Calculated properties

monoclinic Zn$_3$Se$_2$Te(010) surface [Cc], film 18.4 angstroms in thickness | HSE06 | computed band gap 2.42 eV